{"compound": "non-crystalline In-Ga oxide of metal composition In:Ga = 1:1", "system": "O atom (neighbours In at 2.15 Å (which has 5 O), In at 2.15 Å (6 O), In at 2.15 Å (5 O)), defect-free, melt-quenched sample 6", "method": "LAK ΔSCF on r2SCAN geometries", "remark": "not checked against measurements; a learned potential made the glass", "EB(O 1s) − ⟨EB(O 1s, defect-free film)⟩ [eV]": -0.34}
{"compound": "electron-induced heterolysis La(NCO)3 → La(NCO)2⁺ + NCO⁻ in the gas phase", "method": "PBE0-D3(BJ)//ωB97X-D3(BJ)", "remark": "not checked against measurements", "reaction threshold energy from thermochemistry at 0 K [eV]": 7.46}
{"compound": "dititanium nitride (Ti2N)", "space_group": "No. 136", "system": "substitutional iron impurity at the titanium site (Fe_Ti), rich limits from the elemental reference phases or the onset of spontaneous vacancy formation, neglecting secondary compound phases", "method": "PBEsol on r2SCAN geometries", "remark": "not checked against measurements", "solution energy of Fe under Ti-rich conditions, relative to bulk Fe [eV]": 2.16, "solution energy of Fe under N-rich conditions, relative to bulk Fe [eV]": -0.05}
{"compound": "O vacancy holding one H in amorphous In-Ti oxide (In:Ti = 5:1)", "system": "site mean", "method": "HSE06 (relaxed in HSE06) + transition-state theory with r2SCAN prefactors", "remark": "a learned potential made the glass; not checked against measurements; in r2SCAN it would probably ionise first at some sites", "log10 of the rate in Hz at 100 °C for the lowest-barrier hop that takes H off a metal and into a hydroxyl, charge +1": -0.9, "log10 of the rate in Hz at 250 °C for the lowest-barrier hop that takes H off a metal and into a hydroxyl, charge +1": 3.1, "log10 of the rate in Hz at 400 °C for the lowest-barrier hop that takes H off a metal and into a hydroxyl, charge +1": 5.4}
{"compound": "the reaction RuCp2* → Ru(cyclo[CCHCHCHCH])(Cp)* + H* on Al-terminated RuAl(100) precovered with 6.2 CH3 per nm²", "system": "1.61 nm² cell", "method": "harmonic transition-state theory on r2SCAN+rVV10//rev-vdW-DF2", "remark": "the same calculation in rev-vdW-DF2 missed its lab check on clean surfaces' barriers; may be too fast, as any rise to the separated fragments isn't counted", "log10 of the rate constant of the forward reaction in s⁻¹ at 200 °C": -2.0, "log10 of the rate constant of the forward reaction in s⁻¹ at 300 °C": 0.6, "log10 of the rate constant of the forward reaction in s⁻¹ at 400 °C": 2.4, "decadic logarithm of the reactive sticking coefficient at 300 °C in the absence of blocking by the layer": -9.4}
{"compound": "Mo(110) (clean)", "system": "band of the O-C stretch of CH2 bonded to two Mo and O (one mode per cell) at the reacting site after the step OMe* → H2C=O* + H* (earlier: OMe is adsorbed alone), lateral cell size 1.1 nm²", "method": "rev-vdW-DF2", "remark": "such values missed their lab check in r2SCAN+rVV10; the product may have lower forms", "ω_harm [cm-1]": 844}
{"compound": "the product complex of the gas-phase protolysis ScCp2Cl + HI → ScCpClI + CpH", "system": "singlet", "method": "PBE0-D3(BJ)//ωB97X-D3(BJ)", "remark": "not checked against measurements", "298 K enthalpy referenced to the isolated reactants [kJ mol⁻¹]": -66.4}
{"compound": "the transition state of the gas-phase ligand exchange In(C2H5)F2 + Zn(C2H5)2 → In(C2H5)2F + Zn(C2H5)F", "system": "singlet path", "method": "ωB97X-D3(BJ)", "abs(ν_imag) [cm-1]": 90, "length of the additional In-C bond between the two reactants [Å]": 2.70, "MBO of the extra In–C bond between the two reactants": 0.19, "length of the additional F-Zn bond between the two reactants [Å]": 2.43, "MBO of the extra F–Zn bond between the two reactants": 0.12, "Hirshfeld charge of the first reactant fragment [e]": 0.00}
{"compound": "bare (110)-oriented surface of rutile-structured TiO2", "system": "surface O atom (bonded to 2 Ti, and to Si of the adsorbate; 0.2 Å above the adsorbate-free surface's top heavy atom) beside the adsorbed product of the step Si2Cl6 → SiCl3* + SiCl3* (SiCl3 = trichlorosilyl), at a coverage of 0.87/nm²", "method": "r2SCAN+rVV10", "remark": "the product may have lower forms", "distance from O to its nearest bonded Ti neighbour [Å]": 2.13, "longest O–Ti bond length [Å]": 2.14, "O–Si bond length to the adsorbate [Å]": 1.62}
{"compound": "[Ru(NO3)2(H2O)4] species in an aqueous medium", "system": "octahedral, singlet, ligand bound by 2 O; ligand, in any protonation state: nitrate", "method": "B3LYP-D4/C-PCM with no outer waters", "Ru-O(ligand) coordination bond length [Å]": 2.070, "minimum Ru–O(H2O) bond distance [Å]": 2.131, "maximum Ru–O(water) bond length [Å]": 2.139}
{"compound": "amorphous In-Ga oxide (In:Ga = 1:5)", "system": "O atom (bonded to 3 Ga; 4.00 Å from the defect) at an O vacancy (charge 0; the missing O was bonded to 1 In and 2 Ga; nearest metals Ga at 1.6 Å, Ga at 2.1 Å, In at 2.2 Å, Ga at 3.0 Å and Ga at 3.3 Å)", "method": "LAK on r2SCAN geometries", "remark": "such values missed their lab check; a learned potential made the glass", "¹⁷O quadrupole coupling constant (C_Q) [MHz]": 5.76}
{"compound": "W(110), with half a layer of O in threefold hollows (2×1)", "system": "C atom (in C6H18N3Ti; bonded to 3 H and N; one of 6 alike) of the adsorbed product of the step Ti(NMe2)4 → Ti(NMe2)3* + NMe2*, coverage 0.88 per nm²", "method": "r2SCAN ΔSCF on r2SCAN+rVV10 geometries", "remark": "not checked against measurements; the product may have lower forms", "core-level C 1s binding-energy shift (relative to C bonded to 3 H and N in gaseous Ti(NMe2)4, a mean over 8 such atoms, after adding the adsorbate-free surface's work function) [eV]": -0.60, "initial-state part of the C 1s shift (relative to C bonded to 3 H and N in gaseous Ti(NMe2)4, a mean over 8 such atoms, after adding the adsorbate-free surface's work function) [eV]": 1.20, "final-state (screening) part of the C 1s shift (relative to C bonded to 3 H and N in gaseous Ti(NMe2)4, a mean over 8 such atoms, after adding the adsorbate-free surface's work function) [eV]": -1.80}